DFT results

Task: estimate the r²SCAN result for an O atom (neighbours Ga at 1.92 Å (which has 3 O), Zn at 1.93 Å (4 O), In at 2.17 Å (6 O), In at 2.50 Å (4 O); 2.44 Å from the defect) at an O vacancy holding one H (charge -1; as H on metal; the missing O was bonded to 2 In and 2 Ga; nearest metals In at 1.6 Å, In at 2.1 Å, Ga at 2.2 Å, Ga at 2.3 Å and Zn at 3.4 Å) in amorphous mixed oxide of indium, gallium and zinc in the atomic proportions 2:3:1 (remark: not checked against measurements; a learned potential made the glass; metals trap two of the electrons, and in HSE06 such forms are almost never as stable as charge +1; without the cell's charged background, about 0.2 eV higher per unit of positive charge; with the core hole its sign may differ).
Answer: ΔEB(O 1s, initial state) with respect to the pristine-film O average 0.20 eV and initial-state chemical shift of the O 1s XPS binding energy from the same atom's defect-free value 0.34 eV

Task: estimate the r²SCAN result for an O atom (bonded to 1 In and 2 Zn; 2.76 Å from the defect) at interstitial H (charge +1; as a hydroxyl; nearest metals Zn at 2.4 Å, Zn at 2.4 Å, Zn at 2.6 Å, Zn at 2.6 Å and In at 2.7 Å) in amorphous ternary oxide containing indium and zinc in a mole ratio of 1 to 5 (remark: not checked against measurements; a learned potential made the glass; without the cell's charged background, about 0.2 eV higher per unit of positive charge; with the core hole its sign may differ).
Answer: ΔEB(O 1s, initial state) with respect to the pristine-film O average -0.36 eV and initial-state chemical shift of the O 1s XPS binding energy from the same atom's defect-free value 0.06 eV

Q: What does r²SCAN give for an O atom (bonded to 3 In; to 4 In without the defect; 3.31 Å from the defect) at an O vacancy with one H 2.7 Å away (charge -1; as H on metal; the missing O was bonded to 4 In; the metals nearest to the vacant site are In at 1.9 Å, In at 2.3 Å, In at 2.6 Å, In at 2.7 Å and In at 2.8 Å) in amorphous mixed oxide of indium, gallium and zinc in the atomic proportions 3:1:1 (remark: not checked against measurements; a learned potential made the glass; it may ionize in a larger cell; metals trap two of the electrons, and in HSE06 such forms are almost never as stable as charge +1; without the cell's charged background, about 0.2 eV higher per unit of positive charge; with the core hole its sign may differ)?
A: The ΔEB(O 1s, initial state) with respect to the pristine-film O average is -0.35 eV and the initial-state chemical shift of the O 1s XPS binding energy from the same atom's defect-free value is -0.31 eV.

Q: What does r²SCAN give for an O atom (bonded to 2 In, 1 Ga and 1 Zn; 3.94 Å from the defect) at interstitial H (charge +1; as a hydroxyl; nearest metals Zn at 2.4 Å, Ga at 2.5 Å, In at 2.6 Å, In at 2.8 Å and In at 2.9 Å) in amorphous mixed oxide of indium, gallium and zinc in the atomic proportions 4:1:1 (remark: not checked against measurements; a learned potential made the glass; without the cell's charged background, about 0.2 eV higher per unit of positive charge; with the core hole its sign may differ)?
A: The ΔEB(O 1s, initial state) with respect to the pristine-film O average is 0.09 eV and the initial-state chemical shift of the O 1s XPS binding energy from the same atom's defect-free value is 0.15 eV.

Q: What does r²SCAN give for an O atom (bonded to 1 In and 3 Zn; to 1 In and 4 Zn without the defect; 3.58 Å from the defect) at an O vacancy (charge +2; the missing O was bonded to 4 Zn; nearest metals Zn at 2.0 Å, Zn at 2.4 Å, Zn at 2.8 Å, Zn at 2.8 Å and Zn at 3.1 Å) in amorphous ternary oxide containing indium and zinc in a mole ratio of 1 to 2 (remark: not checked against measurements; a learned potential made the glass; includes a lasting rearrangement of the glass; without the cell's charged background, about 0.2 eV higher per unit of positive charge; with the core hole its sign may differ)?
A: The ΔEB(O 1s, initial state) with respect to the pristine-film O average is -0.17 eV and the initial-state chemical shift of the O 1s XPS binding energy from the same atom's defect-free value is -0.30 eV.

Task: estimate the r²SCAN result for an O atom (bonded to 3 In and 1 Zn; 3.30 Å from the defect) at an O vacancy with one H 2.3 Å away (charge -1; as H on metal; the missing O was bonded to 1 In and 2 Ga; the metals nearest to the vacant site are Ga at 1.7 Å, In at 1.7 Å, Ga at 2.2 Å, Zn at 3.2 Å and In at 3.2 Å) in amorphous mixed oxide of indium, gallium and zinc in the atomic proportions 2:1:1 (remark: not checked against measurements; a learned potential made the glass; it may ionize in a larger cell; metals trap two of the electrons, and in HSE06 such forms are almost never as stable as charge +1; without the cell's charged background, about 0.2 eV higher per unit of positive charge; with the core hole its sign may differ).
Answer: ΔEB(O 1s, initial state) with respect to the pristine-film O average 0.14 eV and initial-state chemical shift of the O 1s XPS binding energy from the same atom's defect-free value 0.00 eV

Q: What does r²SCAN give for an O atom (bonded to 1 In, 1 Ga and 1 Zn; 3.83 Å from the defect) at interstitial H (charge +1; as a hydroxyl; nearest metals In at 2.5 Å, In at 2.6 Å, Ga at 2.9 Å, In at 3.2 Å and In at 3.5 Å) in low-density amorphous InGaZnO4 (5.53 g/cm³) (remark: not checked against measurements; a learned potential made the glass; without the cell's charged background, about 0.2 eV higher per unit of positive charge; with the core hole its sign may differ)?
A: The ΔEB(O 1s, initial state) with respect to the pristine-film O average is 0.27 eV and the initial-state chemical shift of the O 1s XPS binding energy from the same atom's defect-free value is 0.02 eV.

Q: What does r²SCAN give for an O atom (neighbours In at 2.11 Å (which has 5 O), In at 2.18 Å (5 O), In at 2.19 Å (5 O), In at 2.25 Å (6 O)) in amorphous mixed oxide of indium, gallium and zinc in the atomic proportions 10:1:1 (defect-free, melt-quenched sample 7) (remark: not checked against measurements; a learned potential made the glass)?
A: The ΔEB(O 1s, initial state) with respect to the pristine-film O average is -0.07 eV.

Task: estimate the r²SCAN result for an O atom (bonded to 1 Ga and 3 Zn; 2.96 Å from the defect) at an O vacancy with one H 4.0 Å away (charge -1; as H on metal; the missing O was bonded to 2 Ga and 2 Zn; the metals nearest to the vacant site are Ga at 1.3 Å, Zn at 1.8 Å, Zn at 2.1 Å, Zn at 3.2 Å and Zn at 3.4 Å) in amorphous ternary oxide containing gallium and zinc in a mole ratio of 1 to 1 (remark: not checked against measurements; a learned potential made the glass; metals trap two of the electrons; without the cell's charged background, about 0.2 eV higher per unit of positive charge; with the core hole its sign may differ).
Answer: ΔEB(O 1s, initial state) with respect to the pristine-film O average 0.32 eV and initial-state chemical shift of the O 1s XPS binding energy from the same atom's defect-free value -0.04 eV

Q: What does r²SCAN give for an O atom (bonded to 2 Ga and 2 Zn; 2.78 Å from the defect) at an O vacancy (charge 0; the missing O was bonded to 1 In and 2 Ga; nearest metals Ga at 1.8 Å, In at 1.8 Å, Ga at 2.8 Å, Ga at 3.3 Å and Zn at 3.3 Å) in amorphous mixed oxide of indium, gallium and zinc in the atomic proportions 1:3:2 (remark: not checked against measurements; a learned potential made the glass; with the core hole its sign may differ)?
A: The ΔEB(O 1s, initial state) with respect to the pristine-film O average is 0.16 eV and the initial-state chemical shift of the O 1s XPS binding energy from the same atom's defect-free value is -0.41 eV.

Q: What does r²SCAN give for an O atom (bonded to 1 Ga and 3 Zn; 3.38 Å from the defect) at an O vacancy (charge 0; the missing O was bonded to 1 Ga and 3 Zn; nearest metals Ga at 1.6 Å, Zn at 1.7 Å, Zn at 1.8 Å, Zn at 2.7 Å and Zn at 3.0 Å) in amorphous mixed oxide of indium, gallium and zinc in the atomic proportions 1:3:6 (remark: not checked against measurements; a learned potential made the glass; with the core hole its sign may differ)?
A: The ΔEB(O 1s, initial state) with respect to the pristine-film O average is 0.72 eV and the initial-state chemical shift of the O 1s XPS binding energy from the same atom's defect-free value is 0.12 eV.

Q: What does r²SCAN give for an O atom (neighbours Ga at 1.82 Å (which has 4 O), Ga at 1.87 Å (5 O), Zn at 1.94 Å (4 O)) in amorphous mixed oxide of indium, gallium and zinc in the atomic proportions 1:4:1 (defect-free, melt-quenched sample 6) (remark: not checked against measurements; a learned potential made the glass)?
A: The ΔEB(O 1s, initial state) with respect to the pristine-film O average is -0.30 eV.

Task: estimate the r²SCAN result for an O atom (bonded to 1 In and 2 Ga; 2.55 Å from the defect) at an O vacancy with one H 3.2 Å away (charge -1; as H on metal; the missing O was bonded to 3 In and 1 Ga; the metals nearest to the vacant site are Ga at 1.7 Å, In at 1.8 Å, In at 2.5 Å, Ga at 3.6 Å and Ga at 3.7 Å) in amorphous ternary oxide containing indium and gallium in a mole ratio of 1 to 1 (remark: not checked against measurements; a learned potential made the glass; metals trap two of the electrons, and in HSE06 such forms are almost never as stable as charge +1; without the cell's charged background, about 0.2 eV higher per unit of positive charge; with the core hole its sign may differ).
Answer: ΔEB(O 1s, initial state) with respect to the pristine-film O average -0.13 eV and initial-state chemical shift of the O 1s XPS binding energy from the same atom's defect-free value 0.28 eV

Q: What does r²SCAN give for an O atom (bonded to 3 In; 2.75 Å from the defect) at interstitial H (charge -1; as a hydroxyl; nearest metals Zn at 2.6 Å, In at 2.6 Å, In at 2.7 Å, In at 2.8 Å and In at 2.8 Å) in amorphous In-Zn oxide (In:Zn = 5:1) (remark: not checked against measurements; a learned potential made the glass; it may ionize in a larger cell; metals trap two of the electrons, and in HSE06 such forms are almost never as stable as charge +1; includes a lasting rearrangement of the glass; without the cell's charged background, about 0.2 eV higher per unit of positive charge; with the core hole its sign may differ)?
A: The ΔEB(O 1s, initial state) with respect to the pristine-film O average is -0.90 eV and the initial-state chemical shift of the O 1s XPS binding energy from the same atom's defect-free value is -0.16 eV.

Q: What does r²SCAN give for an O atom (bonded to 1 Ga and 2 Zn; 2.79 Å from the defect) at an O vacancy (charge +2; the missing O was bonded to 1 Ga and 3 Zn; nearest metals Zn at 2.1 Å, Ga at 2.3 Å, Zn at 2.5 Å, Zn at 2.7 Å and Zn at 2.9 Å) in amorphous ternary oxide containing gallium and zinc in a mole ratio of 1 to 2 (remark: not checked against measurements; a learned potential made the glass; includes a lasting rearrangement of the glass; without the cell's charged background, about 0.2 eV higher per unit of positive charge; with the core hole its sign may differ)?
A: The ΔEB(O 1s, initial state) with respect to the pristine-film O average is 0.42 eV and the initial-state chemical shift of the O 1s XPS binding energy from the same atom's defect-free value is 0.34 eV.

Task: estimate the r²SCAN result for an O atom (bonded to 3 Ga; 1.68 Å from the defect) at interstitial H (charge +1; as a hydroxyl; nearest metals Ga at 2.3 Å, Ga at 2.4 Å, Ga at 2.7 Å, Ga at 2.9 Å and Ga at 3.0 Å) in amorphous Ga-Zn oxide (Ga:Zn = 5:1) (remark: not checked against measurements; a learned potential made the glass; without the cell's charged background, about 0.2 eV higher per unit of positive charge; with the core hole its sign may differ).
Answer: ΔEB(O 1s, initial state) with respect to the pristine-film O average 0.22 eV and initial-state chemical shift of the O 1s XPS binding energy from the same atom's defect-free value 0.03 eV

Task: estimate the r²SCAN result for an O atom (bonded to 3 In and 1 Ga; 2.92 Å from the defect) at an O vacancy (charge 0; the missing O was bonded to 4 In; nearest metals In at 1.7 Å, In at 2.3 Å, In at 2.6 Å, In at 2.7 Å and Ga at 2.9 Å) in amorphous In-Ga oxide (In:Ga = 3:1) (remark: not checked against measurements; a learned potential made the glass; it may ionize in a larger cell; with the core hole its sign may differ).
Answer: ΔEB(O 1s, initial state) with respect to the pristine-film O average 0.26 eV and initial-state chemical shift of the O 1s XPS binding energy from the same atom's defect-free value 0.09 eV

Q: What does r²SCAN give for an O atom (bonded to 2 In and 1 Ga; 3.78 Å from the defect) at interstitial H (charge -1; as H on metal; nearest metals Ga at 1.5 Å, Ga at 2.2 Å, Ga at 2.6 Å, Ga at 3.2 Å and Ga at 3.3 Å) in amorphous ternary oxide containing indium and gallium in a mole ratio of 1 to 5 (remark: not checked against measurements; a learned potential made the glass; usually not the lowest form at this charge; without the cell's charged background, about 0.2 eV higher per unit of positive charge; with the core hole its sign may differ)?
A: The ΔEB(O 1s, initial state) with respect to the pristine-film O average is -0.31 eV and the initial-state chemical shift of the O 1s XPS binding energy from the same atom's defect-free value is 0.10 eV.

Task: estimate the r²SCAN result for an O atom (neighbours Ga at 1.82 Å (which has 4 O), Zn at 1.97 Å (4 O), Zn at 2.04 Å (4 O), Zn at 2.07 Å (4 O)) in amorphous ternary oxide containing gallium and zinc in a mole ratio of 1 to 5 (defect-free, melt-quenched sample 5) (remark: not checked against measurements; a learned potential made the glass).
Answer: ΔEB(O 1s, initial state) with respect to the pristine-film O average 0.32 eV

Task: estimate the r²SCAN result for an O atom (bonded to 2 In and 2 Zn; 3.10 Å from the defect) at interstitial H (charge -1; as a hydroxyl; nearest metals Zn at 2.5 Å, Ga at 2.7 Å, Zn at 2.7 Å, In at 2.9 Å and In at 2.9 Å) in amorphous mixed oxide of indium, gallium and zinc in the atomic proportions 2:1:3 (remark: not checked against measurements; a learned potential made the glass; it may ionize in a larger cell; metals trap two of the electrons, and in HSE06 such forms are almost never as stable as charge +1; includes a lasting rearrangement of the glass; without the cell's charged background, about 0.2 eV higher per unit of positive charge; with the core hole its sign may differ).
Answer: ΔEB(O 1s, initial state) with respect to the pristine-film O average -0.09 eV and initial-state chemical shift of the O 1s XPS binding energy from the same atom's defect-free value -0.08 eV

Q: What does r²SCAN give for an O atom (bonded to 2 In, 1 Ga and 1 Zn; 3.07 Å from the defect) at an O vacancy (charge 0; the missing O was bonded to 3 In; nearest metals In at 1.5 Å, In at 2.2 Å, In at 2.6 Å, In at 3.5 Å and Zn at 3.5 Å) in amorphous mixed oxide of indium, gallium and zinc in the atomic proportions 5:1:6 (remark: not checked against measurements; a learned potential made the glass; includes a lasting rearrangement of the glass; with the core hole its sign may differ)?
A: The ΔEB(O 1s, initial state) with respect to the pristine-film O average is 0.34 eV and the initial-state chemical shift of the O 1s XPS binding energy from the same atom's defect-free value is -0.05 eV.

Q: What does r²SCAN give for an O atom (bonded to 2 In and 1 Zn; 2.93 Å from the defect) at an O vacancy holding one H (charge +1; as H on metal; the missing O was bonded to 2 In, 1 Ga and 1 Zn; nearest metals Zn at 2.0 Å, In at 2.2 Å, In at 2.3 Å, Ga at 2.5 Å and In at 3.3 Å) in amorphous In-Ga-Zn oxide (In:Ga:Zn = 1:2:1) (remark: not checked against measurements; a learned potential made the glass; without the cell's charged background, about 0.2 eV higher per unit of positive charge; with the core hole its sign may differ)?
A: The ΔEB(O 1s, initial state) with respect to the pristine-film O average is -0.52 eV and the initial-state chemical shift of the O 1s XPS binding energy from the same atom's defect-free value is 0.13 eV.

Task: estimate the r²SCAN result for an O atom (bonded to 3 In and 1 Zn; 3.06 Å from the defect) at an O vacancy holding one H (charge +1; as H on metal; the missing O was bonded to 2 In and 2 Zn; nearest metals Zn at 1.9 Å, In at 2.1 Å, Zn at 2.6 Å, In at 3.0 Å and In at 3.6 Å) in amorphous ternary oxide containing indium and zinc in a mole ratio of 1 to 1 (remark: not checked against measurements; a learned potential made the glass; without the cell's charged background, about 0.2 eV higher per unit of positive charge; with the core hole its sign may differ).
Answer: ΔEB(O 1s, initial state) with respect to the pristine-film O average 0.09 eV and initial-state chemical shift of the O 1s XPS binding energy from the same atom's defect-free value 0.01 eV

Q: What does r²SCAN give for an O atom (bonded to 1 In, 1 Ga and 2 Zn; to 1 Ga and 2 Zn without the defect; 2.81 Å from the defect) at interstitial H (charge -1; as H on metal; nearest metals Zn at 1.6 Å, Ga at 2.9 Å, In at 3.0 Å, Zn at 3.0 Å and In at 3.5 Å) in amorphous In-Ga-Zn oxide (In:Ga:Zn = 2:1:2) (remark: not checked against measurements; a learned potential made the glass; usually not the lowest form at this charge; without the cell's charged background, about 0.2 eV higher per unit of positive charge; with the core hole its sign may differ)?
A: The ΔEB(O 1s, initial state) with respect to the pristine-film O average is 0.29 eV and the initial-state chemical shift of the O 1s XPS binding energy from the same atom's defect-free value is -0.08 eV.

Q: What does r²SCAN give for an O atom (of a hydroxyl; neighbours Zn at 2.12 Å (which has 4 O), In at 2.17 Å (6 O), In at 2.30 Å (6 O); H at 0.979 Å; 0.98 Å from the defect) at interstitial H (charge -1; as a hydroxyl; nearest metals Zn at 2.5 Å, In at 2.5 Å, Zn at 2.5 Å, In at 2.9 Å and Zn at 3.1 Å) in amorphous ternary oxide containing indium and zinc in a mole ratio of 2 to 1 (remark: not checked against measurements; a learned potential made the glass; it may ionize in a larger cell; metals trap two of the electrons, and in HSE06 such forms are almost never as stable as charge +1; without the cell's charged background, about 0.2 eV higher per unit of positive charge; with the core hole its sign may differ)?
A: The ΔEB(O 1s, initial state) with respect to the pristine-film O average is 0.64 eV and the initial-state chemical shift of the O 1s XPS binding energy from the same atom's defect-free value is 1.47 eV.

Q: What does r²SCAN give for an O atom (bonded to 1 In, 1 Ga and 2 Zn; 2.72 Å from the defect) at an O vacancy holding one H (charge -1; as H on metal; the missing O was bonded to 1 Ga and 2 Zn; nearest metals Ga at 1.6 Å, Zn at 1.7 Å, Zn at 2.3 Å, Zn at 3.1 Å and Zn at 3.2 Å) in amorphous In-Ga-Zn oxide (In:Ga:Zn = 1:1:4) (remark: not checked against measurements; a learned potential made the glass; metals trap two of the electrons, and in HSE06 such forms are almost never as stable as charge +1; without the cell's charged background, about 0.2 eV higher per unit of positive charge; with the core hole its sign may differ)?
A: The ΔEB(O 1s, initial state) with respect to the pristine-film O average is -0.02 eV and the initial-state chemical shift of the O 1s XPS binding energy from the same atom's defect-free value is 0.07 eV.

Q: What does r²SCAN give for an O atom (bonded to 1 In and 2 Ga; 3.99 Å from the defect) at an O vacancy with one H 4.3 Å away (charge +1; as H on metal; the missing O was bonded to 1 In and 2 Ga; the metals nearest to the vacant site are Ga at 1.9 Å, In at 2.0 Å, Ga at 2.3 Å, In at 2.9 Å and Ga at 3.5 Å) in amorphous ternary oxide containing indium and gallium in a mole ratio of 1 to 2 (remark: not checked against measurements; a learned potential made the glass; without the cell's charged background, about 0.2 eV higher per unit of positive charge; with the core hole its sign may differ)?
A: The ΔEB(O 1s, initial state) with respect to the pristine-film O average is 0.16 eV and the initial-state chemical shift of the O 1s XPS binding energy from the same atom's defect-free value is 0.00 eV.

Task: estimate the r²SCAN result for an O atom (neighbours Zn at 1.92 Å (which has 4 O), In at 2.16 Å (5 O), Zn at 2.29 Å (5 O), In at 2.30 Å (6 O); 3.09 Å from the defect) at an O vacancy holding one H (charge +1; as H on metal; the missing O was bonded to 1 In, 1 Ga and 2 Zn; nearest metals Ga at 1.8 Å, Zn at 2.2 Å, In at 2.5 Å, Zn at 2.9 Å and Ga at 3.2 Å) in amorphous mixed oxide of indium, gallium and zinc in the atomic proportions 1:1:2 (remark: not checked against measurements; a learned potential made the glass; without the cell's charged background, about 0.2 eV higher per unit of positive charge; with the core hole its sign may differ).
Answer: ΔEB(O 1s, initial state) with respect to the pristine-film O average -0.29 eV and initial-state chemical shift of the O 1s XPS binding energy from the same atom's defect-free value 0.65 eV

Task: estimate the r²SCAN result for an O atom (bonded to 2 In and 1 Ga; 2.71 Å from the defect) at an O vacancy holding one H (charge -1; as H on metal; the missing O was bonded to 2 In and 2 Ga; nearest metals Ga at 1.6 Å, In at 2.1 Å, Ga at 2.2 Å, In at 2.8 Å and Zn at 3.4 Å) in amorphous mixed oxide of indium, gallium and zinc in the atomic proportions 3:2:1 (remark: not checked against measurements; a learned potential made the glass; it may ionize in a larger cell; metals trap two of the electrons, and in HSE06 such forms are almost never as stable as charge +1; without the cell's charged background, about 0.2 eV higher per unit of positive charge; with the core hole its sign may differ).
Answer: ΔEB(O 1s, initial state) with respect to the pristine-film O average -0.12 eV and initial-state chemical shift of the O 1s XPS binding energy from the same atom's defect-free value 0.09 eV

Task: estimate the r²SCAN result for an O atom (bonded to 2 Ga and 1 Zn; 3.50 Å from the defect) at interstitial H (charge -1; as a hydroxyl; nearest metals Zn at 2.3 Å, Ga at 2.4 Å, Ga at 2.5 Å, Zn at 2.6 Å and Ga at 3.3 Å) in amorphous ternary oxide containing gallium and zinc in a mole ratio of 2 to 1 (remark: not checked against measurements; a learned potential made the glass; it may ionize in a larger cell; metals trap two of the electrons; without the cell's charged background, about 0.2 eV higher per unit of positive charge; with the core hole its sign may differ).
Answer: ΔEB(O 1s, initial state) with respect to the pristine-film O average -0.12 eV and initial-state chemical shift of the O 1s XPS binding energy from the same atom's defect-free value 0.11 eV

Task: estimate the r²SCAN result for an O atom (bonded to 4 In; 3.73 Å from the defect) at an O vacancy holding one H (charge -1; as H on metal; the missing O was bonded to 3 In; nearest metals In at 1.7 Å, In at 1.9 Å, In at 2.2 Å, In at 3.3 Å and In at 3.7 Å) in amorphous In2O3 (remark: not checked against measurements; a learned potential made the glass; the structure isn't a minimum in HSE06; it may ionize in a larger cell; metals trap two of the electrons, and in HSE06 such forms are almost never as stable as charge +1; without the cell's charged background, about 0.2 eV higher per unit of positive charge; with the core hole its sign may differ).
Answer: ΔEB(O 1s, initial state) with respect to the pristine-film O average 0.01 eV and initial-state chemical shift of the O 1s XPS binding energy from the same atom's defect-free value -0.12 eV